crystal, space group, system, method, remark, hole mass (harmonic mean over directions) [m_e]
Ba4GaTaO8, C2/m, +3.6% uniaxial strain along [100], DFT (PBEsol), doubtful, 2.410